{"compound": "clean W(110) compared with amorphous SiO2 with an OH density of 4.1 nm⁻²", "system": "initial uptake of HfCl4 after the inhibitor CF3COOH (100 Pa; a layer with a one-molecule gap in each cell wherever it stays), precursor partial pressure 10 Pa", "method": "transition-state theory on rev-vdW-DF2//r2SCAN+rVV10 (no better than guessing on published processes)", "remark": "this method missed its lab check on sticking probabilities; first steps on ideal surfaces, not a film's selectivity; one patch of a glass that a learned potential made; the limits are for a further step that takes 1 s or no time; the slab has a lower form; this approach missed its lab check on selectivity; uptake on W(110) is rough", "lower estimate of log10 of the relative uptake rate, W(110) vs. SiO2, at T = 250 °C": -1.2, "lower estimate of log10 of the relative uptake rate, W(110) vs. SiO2, at T = 350 °C": -3.2, "upper limit of log10 of the uptake rate on W(110) over that on SiO2 at 250 °C": 0.4, "upper limit of log10 of the uptake rate on W(110) over that on SiO2 at 350 °C": 1.0}